Simulation summary

When W3Nb2C2N3 in P3m1 is calculated with PET-OMAD-S (machine-learned potential), the average volume per atom is 10 Å³/atom.